We ran MACE-MPA-0 (machine-learned potential) on Li2CdGeS3Te in Cm (remark: without LO-TO splitting) and found that its highest Γ-point phonon frequency is 340 cm⁻¹.
We ran HSE06 hybrid DFT on Fe2AgIn3 in P4/mmm (remark: doubtful: it relaxed to a cell whose proportions differ from the given one's by over 8%; without LO-TO splitting) and found that its highest Γ-point phonon frequency is 178 cm⁻¹.
We ran SevenNet-l3i5 (machine-learned potential) on HfTi2N in Cmmm (remark: without LO-TO splitting) and found that its highest Γ-point phonon frequency is 480 cm⁻¹.
When ordered Sn0.1Ge0.9 in I-4m2 is calculated with MACE-MPA-0 (machine-learned potential) (remark: without LO-TO splitting), the highest Γ-point phonon frequency is 265 cm⁻¹.
We ran PET-OMat-S (machine-learned potential) on Cd3Sn2Se2Te3 in C2/m (remark: without LO-TO splitting) and found that its highest Γ-point phonon frequency is 157 cm⁻¹.
When Pb2CdSn2S5 in R-3m is calculated with PET-OMat-S (machine-learned potential) (remark: without LO-TO splitting), the highest Γ-point phonon frequency is 230 cm⁻¹.
When a two-dimensional (2D) nanosheet of ordered CdS0.5Se0.5 is calculated with DFT-LDA (remark: without LO-TO splitting), the highest Γ-point phonon frequency is 233 cm⁻¹.
When ordered In0.2Ga0.4Al0.4P in I-4m2 ((001) plane strained biaxially by -3%) is calculated with DFT (PBEsol) (remark: without LO-TO splitting), the highest Γ-point phonon frequency is 470 cm⁻¹.